one-shot HSE06 on r2SCAN+rVV10 orbitals and geometries gives a slab model of the orthorhombic Pca21 HfO2 (100) surface (free-standing, 6 cation layers) (polar axis c, 1×2 cell, bare, doped with 1 Ta for Hf and 1 N for O per 51 Å² cell, dopants in the second cation layer) (remark: not checked against measurements; the doped film is only metastable; the k-mesh can miss a band edge) an ionisation energy (face near the dopants) of 8.33 eV, an ionisation energy (far face) of 8.45 eV, an electron affinity (face near the dopants) of 3.05 eV, an electron affinity (far face) of 3.17 eV and a calculated band gap (counting any surface states) of 5.3 eV.
HSE06 on r2SCAN+rVV10 geometries gives a free-standing (010) film of 6 cation layers cut from non-polar orthorhombic (Pbcn) HfO2 (indexed on a 4.9 × 5.7 × 5.2 Å cell, with 2 H2O taken up on each face per 25 Å² cell) (remark: this method missed its lab check; it may have no barrier to the lower form; sensitive to the arrangement of H; only metastable; the k-mesh can miss a band edge) an ionisation energy (from the bulk band edge, face with the higher vacuum level) of 7.51 eV and an ionisation energy (from the bulk band edge, face with the lower vacuum level) of 7.48 eV.
one-shot HSE06 on r2SCAN+rVV10 orbitals and geometries gives a freestanding rutile-type TiO2 (P42/mnm) nanosheet with (100) faces and a thickness of 6 cation layers (2×2 cell, with 5 HF taken up on each face per 54 Å² cell) (remark: not checked against measurements; some molecules are loosely bound and turn easily; sensitive to the arrangement of H; the k-mesh can miss a band edge) an ionisation energy (mean of both faces) of 8.02 eV.
one-shot HSE06 on r2SCAN+rVV10 orbitals and geometries predicts that a freestanding (001)-oriented antipolar Pbca Hf0.5Zr0.5O2 thin film with a thickness of 6 cation layers (indexed on a 10.0 × 5.2 × 5.1 Å cell, Hf and Zr in alternate planes, with 2 × (O replaced by 2 F) on each face per 53 Å² cell) (remark: this method missed its lab check; the k-mesh can miss a band edge) has an ionisation energy (from the bulk band edge, mean of both faces) of 9.23 eV.